Calculations on B₅AlN₆ (R3, rhombohedral) with DFT-LDA yield a m_h* (harmonic average over directions) of 0.733 m_0. Calculations on scandium orthoaluminate (R-3, rhombohedral) with r2SCAN meta-GGA (remark: doubtful) yield a m_h* (harmonic average over directions) of 1.966 m_0.